Simulation summary

- F-terminated β-Ga₂O₃(010) (11.6 F/nm²), reaction Ga* + 3 F* + 3 CF3COOH(g) → Ga vacancy + Ga(CF3COO)3(g) + 3 HF(g) at a top Ga atom (originally bonded to 3 F and 2 O), surface unit cell of 1.37 nm²: rev-vdW-DF2//r²SCAN+rVV10 (remark: r2SCAN+rVV10 missed its lab check on which materials etch; the surface is metastable, as it has a lower form) overall ΔE per removed atom 3.62 eV
- FeCl₂ in its bulk form (C2/m), etch reaction FeCl2(s) + CH3CN(g) → FeCl2(CH3CN)(g): RPBE//r²SCAN+rVV10 (remark: only r2SCAN+rVV10 has a lab check's verdict) overall ΔE per removed atom -0.06 eV
- GaF₃ (amorphous), reaction Ga* + 3 F* + 3 H(Me2amd)(g) → Ga vacancy + Ga(Me2amd)3(g) + 3 HF(g) (Me2amd = N,N'-dimethylacetamidinate) at a top Ga atom (originally bonded to 5 F), surface unit cell of 1.39 nm²: r²SCAN+rVV10 (remark: this method missed its lab check on which materials etch; one site of one small amorphous model) overall ΔE per removed atom 3.17 eV
- fluorinated monoclinic ZrO2(-111), with 18.0 F per nm², reaction Zr* + 4 F* + 4 CH4(g) → Zr vacancy + Zr(CH3)4(g) + 4 HF(g) at a top Zr atom (originally bonded to 6 F; already out on the surface, 6.4 Å from its lattice site), in a rebuilt form of the surface, 1.33 nm² cell: r²SCAN+rVV10 (remark: this method missed its lab check on which materials etch; the surface has many rebuilt forms, and lower ones may exist; the surface is metastable, as it has a lower form) overall ΔE per removed atom 12.54 eV
- (100) surface of β-ZrF₄ with one ZrF₄ unit added, reaction Zr* + 4 F* + 3 SiBr4(g) → ZrFBr3(g) + 3 SiFBr3(g) at the added Zr atom (originally bonded to 6 F), surface unit cell of 1.54 nm²: r²SCAN+rVV10 (remark: this method missed its lab check on which materials etch) overall ΔE per removed atom 0.92 eV
- MgF₂(110) facet, reaction Mg* + 2 F* + 2 NMe3(g) → Mg vacancy + MgF2(NMe3)2(g) at a top Mg atom (originally bonded to 5 F), surface unit cell of 1.58 nm²: rev-vdW-DF2//r²SCAN+rVV10 (remark: not checked against measurements) overall ΔE per removed atom 3.14 eV
- MnCl₂(101̄4) facet, reaction Mn* + 2 Cl* + 2 iPrOH(g) → Mn vacancy + Mn(OiPr)2(g) + 2 HCl(g) at a top Mn atom (originally bonded to 5 Cl), surface unit cell of 1.58 nm²: RPBE//r²SCAN+rVV10 (remark: r2SCAN+rVV10 missed its lab check on which materials etch) overall ΔE per removed atom 2.78 eV
- CoCl₂(101̄4) with an extra CoCl₂ formula unit, reaction Co* + 2 Cl* + 2 H2(g) → CoH2(g) + 2 HCl(g) at the added Co atom (originally bonded to 4 Cl), surface unit cell of 1.49 nm²: HSE06-D3(BJ)//r²SCAN+rVV10 (remark: r2SCAN+rVV10 missed its lab check on which materials etch) overall ΔE per removed atom 4.57 eV